First-principles data

RPBE//rev-vdW-DF2 predicts that Co(acac)2 adsorbed on Al/Co-terminated CoAl(110) precovered with 4.4 C2H5 per nm² (1.6 nm² cell, acac: acetylacetonate) (remark: the same calculation in rev-vdW-DF2 missed its lab check on clean surfaces; the program warned about an electronic state; it binds differently on the clean surface) has an E_ads − E_ads(clean surface), positive if weaker of 0.36 eV.
optB88-vdW//rev-vdW-DF2 gives atomic hydrogen adsorbed on the Rh(211) surface at a cyclopentadienyl precoverage of 1.7 nm⁻² (periodic surface cell of 1.78 square nanometres) (remark: the same calculation in rev-vdW-DF2 missed its lab check on clean surfaces; the search may have missed a lower arrangement of the layer; the clean surface's cell may differ in width) an E_ads − E_ads(clean surface), positive if weaker of -0.03 eV.
RPBE//rev-vdW-DF2 predicts that Al(C₂H₅)₃ adsorbed on Al-terminated RuAl(100) with 2.5 EtCp groups per nm² adsorbed beforehand (periodic surface cell of 1.61 square nanometres) (remark: the same calculation in rev-vdW-DF2 missed its lab check on clean surfaces; the clean surface's cell may differ in width; it binds differently on the clean surface) has an E_ads − E_ads(clean surface), positive if weaker of 0.83 eV.
r²SCAN+rVV10//rev-vdW-DF2 gives atomic N adsorbed on Ru(0001) precovered with 0.6 cymene per nm² (1.59 nm² cell, cymene: p-cymene) (remark: the same calculation in rev-vdW-DF2 missed its lab check on clean surfaces; the clean surface's cell may differ in width) an E_ads − E_ads(clean surface), positive if weaker of -0.04 eV.
RPBE//rev-vdW-DF2 predicts that SiH₄ adsorbed on (112)-oriented, Si-terminated tetragonal WSi₂ after prior adsorption of 18.5 W atoms/nm² (periodic surface cell of 1.24 square nanometres) (remark: the same calculation in rev-vdW-DF2 missed its lab check on clean surfaces; an adsorbed state may be short-lived; it may split as it lands; the layer is metastable; it binds differently on the clean surface) has an E_ads − E_ads(clean surface), positive if weaker of -2.40 eV.
r²SCAN+rVV10//rev-vdW-DF2 predicts that Cl-precovered (10.3 atoms/nm²), Si-terminated C54-TiSi₂(111) with adsorbed Ti(CH₃)Cl₃ (periodic surface cell of 1.36 square nanometres) (remark: the same calculation in rev-vdW-DF2 missed its lab check on clean surfaces; the surface itself rearranges; the layer rearranges into a lower form than its reference; it may split as it lands; an adsorbed state may be short-lived; the layer has a lower arrangement that the search missed; may include a further rebuilding of the surface; it binds differently on the clean surface) has an E_ads − E_ads(clean surface), positive if weaker of 0.64 eV.
optB88-vdW//rev-vdW-DF2 predicts that SiH₂I on silicon-terminated tetragonal MoSi₂(112) with a pre-existing C₆H₆ coverage of 1.8 per nm² (periodic surface cell of 1.65 square nanometres) (remark: the same calculation in rev-vdW-DF2 missed its lab check on clean surfaces; the clean surface's cell may differ in width) has an E_ads − E_ads(clean surface), positive if weaker of 0.08 eV.
rev-vdW-DF2 predicts that C2H5 adsorbed on Mo(110) precovered with 1.7 C6H6 per nm² (1.75 nm² cell) (remark: this method missed its lab check on clean surfaces; the clean surface's cell may differ in width) has an E_ads − E_ads(clean surface), positive if weaker of 0.16 eV.
optB88-vdW//rev-vdW-DF2 predicts that SiH₂I on Co/Si-terminated CoSi(100) with preadsorbed Cp (1.9 nm⁻²) (periodic surface cell of 1.56 square nanometres) (remark: the same calculation in rev-vdW-DF2 missed its lab check on clean surfaces; the clean surface's cell may differ in width) has an E_ads − E_ads(clean surface), positive if weaker of 0.07 eV.
optB88-vdW//rev-vdW-DF2 gives AlI₃ on Al/Ni-terminated NiAl(110) with 3.2 preadsorbed CH₂CHCH₂ per nm² (periodic surface cell of 0.94 square nanometres) (remark: the same calculation in rev-vdW-DF2 missed its lab check on clean surfaces; the layer rearranges into a higher form than its reference, and a lower one may exist; it may split as it lands) an E_ads − E_ads(clean surface), positive if weaker of 0.35 eV.
rev-vdW-DF2 predicts that CHOH on Ir(111) with 2.5 Me-amd nm⁻² preadsorbed (1.61 nm² cell, Me-amd: N,N'-dimethylacetamidinate) (remark: this method missed its lab check on clean surfaces; the clean surface's cell may differ in width) has an E_ads − E_ads(clean surface), positive if weaker of 0.19 eV.
rev-vdW-DF2 predicts that IrF₆ adsorbed on Si-terminated IrSi(011) (b < a < c) precovered with 7.6 Cl nm⁻² (periodic surface cell of 1.57 square nanometres) (remark: this method missed its lab check on clean surfaces; it may split as it lands) has an E_ads − E_ads(clean surface), positive if weaker of 1.98 eV.